Computed values

1. bond scission of adsorbed Al(CH₃)₂Br that gives Al(CH₃)₂* and Br* on molybdenum (110): optB88-vdW//rev-vdW-DF2 (remark: the same calculation in rev-vdW-DF2 missed its lab check; an earlier saddle may be higher; a reactant or product has no intact minimum) transition-state energy referenced to the vapour-phase reactant -2.37 eV